Crystal	Symmetry	System	Functional	Remark	Weakest principal silicon-29 hyperfine coupling [MHz]	²⁹Si hyperfine parameter A2 (principal values ordered by magnitude) [MHz]	²⁹Si HF tensor principal value Aii (largest in magnitude) [MHz]
AlN	-	(Si_Al + O_N) complex, charge -1, spin 1/2, about Cs symmetry, nucleus: Si with 3 N at 1.83 to 1.96 Å, part of the defect and with the most spin	HSE06	the isotropic part lacks core polarization	81.3	154	166
Si	-	(Niᵢ + Se_Si) complex, charge +1, spin 1/2, about Cs symmetry, nucleus: Si with 1 Ni at 2.31 Å, 3 Si at 2.34 to 2.36 Å and 1 Se at 2.68 Å, 4.21 Å from the atom with the most spin, mean of 2 alike	HSE06	probably depends on the cell's size; the isotropic part lacks core polarization	-5.62	-6.16	-37.4
4H-SiC	-	(Al_Si + Al_Si) complex, 4H polytype, charge -1, spin 1/2, on the hexagonal site of Si and the hexagonal site of Si, about Cs symmetry, nucleus: Si with 4 C at 1.85 to 1.90 Å, 3.57 Å from the atom with the most spin, mean of 4 alike	HSE06	the isotropic part lacks core polarization	9.04	9.27	9.59
C	Fd3̄m	(Si_C + Be_C) complex, charge -1, spin 1/2, about C3v symmetry, nucleus: Si with 3 C at 1.75 Å and 1 Be at 1.86 Å, part of the defect and with the most spin	HSE06	the isotropic part lacks core polarization	-534	-534	-717
α-quartz SiO₂	P3₂21	(Zr_Si + C_O) complex, charge +1, spin 1/2, about C1 symmetry, nucleus: Si with 3 O at 1.60 to 1.72 Å and 1 C at 1.82 Å, 1.82 Å from the atom with the most spin	HSE06	a lower, rearranged state exists; the isotropic part lacks core polarization	18.3	28.0	30.3
m-ZrO₂	-	(Si_Zr + C_O) complex, charge +1, spin 1/2, on the O site with 4 Zr at a mean 2.21 Å, about C1 symmetry, nucleus: Si with 3 O at 1.64 to 1.67 Å and 1 C at 1.86 Å, part of the defect, 1.86 Å from the atom with the most spin	HSE06	this charge is never the stable one; the isotropic part lacks core polarization	32.6	41.7	43.8